DFT results

Within r²SCAN+U, Li4Fe3AlO8 (space group R-3m) (remark: with a gain too small to trust) is found to have a period of the spin spiral of 24 Å, an angle from collinear of the spiral's nearest spins that turn of 44 ° and a twist of the spin spiral of 150 ° per nm.